DFT results

As1 Li1 Sn1 (space group R3̄m) / mBEEF / volume 21.8 Å^3/atom
Pt2 Se6 Sn1 (space group P3̄m1), +1.5% biaxial strain in the (0001) plane / HSE06+D3(BJ) / volume 21.1 Å^3/atom